Computed values

RPBE//r²SCAN+rVV10 gives the etch step (*CH2)(*O)2SiF + HF(g) + NH3(g) → (*O)2SiF2 + *CH3 + NH3(g) (HF breaking the Si-C back bond, with NH3 as the proton's relay; CH2 in place of one of the site's O neighbours) on α-cristobalite SiO2(101) with 4.9 single Si-OH groups per nm² (1.63 nm² supercell) (remark: not checked against measurements) a co-adsorption energy of both molecules before reaction (negative if bound) of -0.92 eV, a ΔE (separated reactants → separated products) of 0.23 eV, a ΔE_rxn (separated reactants → adsorbed products, before desorption) of -0.04 eV and a desorption energy of the product molecule of 0.27 eV.